Calculated properties

At the transition-state theory on r²SCAN+rVV10 level, the reaction MoF6 → MoF5* + F* at a full inhibitor layer of bis(dimethylamino)dimethylsilane (bound by SiMe2(NMe2)2 → SiC4H12N* + C2H6N*; 1.3 per nm²) on bare W(110) (1.48 nm² cell, gas at 10 Pa) (remark: not checked against measurements; an unconfirmed saddle; other bonds change too; the inhibitors move aside, over an unknown barrier; with estimated vibrations) shows a log10(net TOF / s⁻¹) at 250 °C, without competing reactions of 4.2, a log10(net TOF / s⁻¹) at 400 °C, without competing reactions of 4.1 and a log10(net TOF / s⁻¹) at 550 °C, without competing reactions of 4.1.

At the HISS level, an N vacancy with added O near the Si3N4/Si(001) interface (at a depth of 0.1 Å in the Si from interface 1) (remark: one site in one model; one charge is only metastable; the same calculation in HSE06 missed its lab check) shows a thermodynamic transition level ε(0/-1) relative to the Si valence band maximum of 1.58 eV.

According to PBEsol ΔSCF on r²SCAN+rVV10 geometries, a C atom (in C2H5Zn; bonded to 2 H, C and Zn, and to Ni of the surface) of reacted ZnEt2 (split into C2H5Zn (on Ni and Si) and C2H5 (on Si)) on clean (010) face of orthorhombic NiSi (Pnma, shortest axis b) (adsorbed at a surface density of 0.44 × 10¹⁴ per cm²) (remark: its lab check passed, but had no case like this; the thin slab distorts; the surface is metastable, as it has a lower form; other products may be lower) has a C 1s core-level binding energy (CLBE, Fermi-level reference, aligned to one measured peak) of 283.57 eV.

At the HSE level, a missing gallium atom neighboring boron replacing gallium (v_{Ga}–B_{Ga}) in GaN (total magnetization (μB): 1 for q = -2, 0 for q = -3) shows a configuration coordinate displacement ΔQ for the -2/-3 transition of 1.55 amu^½ Å and a maximum atomic displacement between charge states -2 and -3 of 0.11 angstrom.